| formula | symmetry | system | method | remark | result |
|---|---|---|---|---|---|
| bare TiN(100) | - | tricarbonyl(trimethylenemethane)ruthenium adsorbed on a full inhibitor layer of butanethiol (bound by BuSH → C4H9S* + ½ H2; 5.6 per nm²), 1.78 nm² cell | rev-vdW-DF2//r2SCAN+rVV10 | not checked against measurements; its electronic state is in doubt; the reference layer relaxed to a lower form | adsorption energy for molecular (undissociated) adsorption, negative if favourable -0.25 eV |
| α-quartz SiO2(0001) with 9.7 geminal silanols per nm² | - | ordered monolayer of the silanetriol C12H25F3O3Si (O-H* + R-Si(OH)3 → O-Si(OH)2R* + H2O, R = 12,12,12-trifluorododecyl) | rev-vdW-DF2 | not checked against measurements; the silanes aren't cross-linked; a small difference, which magnifies errors; at one density or more, includes a rearrangement of the surface | grafting energy per additional molecule between grafting densities of 3.25 and 4.87 nm⁻² (negative = favourable) -1.2 eV |
| amorphous InGaZnO4 | - | In atom (neighbours O at 2.06, 2.12, 2.15, 2.19 and 2.38 Å; nearest metal Ga at 3.06 Å; 5.17 Å from the defect) at an O vacancy (charge +1; the missing O was bonded to 2 In, 1 Ga and 1 Zn; nearest metals In at 2.1 Å, In at 2.2 Å, Ga at 2.4 Å, Zn at 2.5 Å and In at 3.2 Å) | r2SCAN | a learned potential made the glass; this form is never the stable one in HSE06 | integrated s spin density within the atom's PAW sphere 0.002 electrons; p component of the local spin magnetization in the PAW sphere 0.001 electrons; on-site d spin population (PAW sphere) 0.000 electrons |
| thermal Rh ALD on Rh(211) (Rh(acac)3 + Si2H6) | - | doses: 10 Pa for 2 s then 100 Pa for 10 s, with 5 s purges, acac: acetylacetonate | a mean-field microkinetic model on rev-vdW-DF2 (worse than guessing on published processes) | this model missed its lab check; every site acts as a step edge in the model; the model has no sink for the precursor's carbon, so any that stays limits growth; saturation is unsure, as dense layers rebuild the surface; no growth of Rh, with solid RhSi favoured; that may be false, as this functional puts deposition too far uphill | net growth per cycle of rhodium at a deposition temperature of 100 °C 0.00 atoms/nm²; net growth per cycle of rhodium at a deposition temperature of 200 °C 0.00 atoms/nm²; net growth per cycle of rhodium at a deposition temperature of 300 °C 0.00 atoms/nm² |
| Al3Sc | Pm-3m | freestanding 3.07 nm (111) film, slab of 13 atomic layers, ordered N adlayer (3.5 atoms/nm²) on the top surface | PBEsol on rescaled r2SCAN geometries | - | Fermi-level DOS normalized per conductor atom 0.330 states/(eV atom) |
| zinc blende Si0.5Ge0.5 | - | Ni interstitial (Ni(i)), ordered alloy, lowest-energy configuration for each charge state | HSE06 | not checked against measurements | P_min (q = 0), lowest principal value of the elastic dipole tensor Pij (P > 0 for expansion) 2.2 eV; intermediate eigenvalue of the elastic dipole tensor in charge state 0 (positive for lattice expansion) 2.2 eV; highest principal component of the elastic dipole tensor, P_max (charge state 0, positive for expansion of the host) 4.3 eV |
| amorphous 2:3:1 indium-gallium-zinc oxide | - | O atom (of a hydroxyl; neighbours Ga at 1.90 Å (which has 4 O), Ga at 1.98 Å (3 O); H at 1.003 Å; 1.0 Å from the defect) at interstitial H (charge -1; as a hydroxyl; nearest metals Ga at 2.5 Å, Ga at 2.7 Å, In at 2.8 Å, In at 3.0 Å and Ga at 3.2 Å) | LAK on r2SCAN geometries | such values missed their lab check; a learned potential made the glass; it may ionize in a larger cell; metals trap two of the electrons, and in HSE06 such forms are almost never as stable as charge +1; the sign means little, as η is near 1 | nuclear quadrupole coupling constant C_Q of ¹⁷O -5.25 MHz; electric-field-gradient (EFG) asymmetry η 0.99 |
| wurtzite GaN with La on 8.33% of the cation sites | - | (0001) film at +1% biaxial strain, one quasi-random Ga44La4N48 cell | HSE06 on r2SCAN+rVV10 geometries | this method missed its lab check | theoretical VBM–CBM gap (counting any defect levels) 2.75 eV |
| clean Mo(110) surface | - | C atom (in CO; bonded to O, and to 3 Mo of the surface) of reacted COS (split into CO (on Mo) and S (on Mo)), coverage 0.89 × 10¹⁴ cm⁻² | r2SCAN ΔSCF on r2SCAN+rVV10 geometries | its lab check passed, but had no case like this; other products may be lower | binding energy Eb of the carbon 1s level with respect to the Fermi energy after calibration to one experimental line 284.70 eV |
| reaction Ir(MeCp)(cod)* → Ir(cyclo[CCH2CH2CHCHCH2CH2CH])(MeCp)* + H* on Ir(111) precovered with 0.6 (MeCp) per nm² | - | 1.61 nm² cell, cod: 1,5-cyclooctadiene | RPBE//rev-vdW-DF2 | it binds differently on the clean surface; the clean surface's value is doubtful | transition-state energy relative to that on the clean surface, both referenced to the gas phase 0.47 eV |
| gaseous SnMe⁺ | - | singlet, cation of: methyltin | ωB97X-D3(BJ) | - | zero-point energy correction 0.934 eV; lowest harmonic vibrational wavenumber 559 1/cm; highest ν_harm 3130 1/cm |
| amorphous 2:1:2 indium-gallium-zinc oxide | - | In atom (bonded to 5 O at 2.09 to 2.24 Å), defect-free, melt-quenched sample 3 | r2SCAN with semicore states | such values missed their lab check, which had only other elements; a learned potential made the glass | nuclear quadrupole interaction constant C_Q(¹¹⁵In) -178 MHz |